Calculated properties

[r²SCAN+rVV10] alpha-BeCl₂: electron density of states mass = 0.62 m_e, effective density of conduction states at 300 K = 1.2e+19 per cm³, distance to the next conduction band = 0.28 eV, hole mass = 3.6 m_e, hole density of states mass = 6.1 m_e, effective density of valence states at 300 K = 3.8e+20 per cm³
[r²SCAN] tetragonal SnAlS₂ in I4/mcm: theoretical band gap with spin-orbit coupling = 0.00 eV
[r²SCAN] monoclinic Ta₂Si₂O₁₂S in Cc: elastic constant (C11) = 198 GPa, elastic constant (C12) = 92.3 GPa, elastic constant (C13) = 64.5 GPa, elastic constant (C22) = 194 GPa, elastic constant (C23) = 62.2 GPa, elastic constant (C33) = 62.9 GPa
[r²SCAN] KTlGeO4 in P21/m: distance to the next valence band = 0.09 eV
[r²SCAN] orthorhombic InNi₂Y₆ in Immm: interband ε2 (3 eV) = 11, interband ε2 (5 eV) = 5.6
[r²SCAN] tetragonal AlNi₁₄Mn in P4/mmm: mean Bader charge (Mn) = 0.69 e, mean Bader charge (Ni) = -0.20 e, mean Bader charge (Al) = 2.04 e
[HSE06] monoclinic GdNa₂KI₆ in C2: theoretical band gap = 4.14 eV
[r²SCAN] monoclinic Al₇Ni₄Ca₃ in C2/m: volume = 17.1 Å³/atom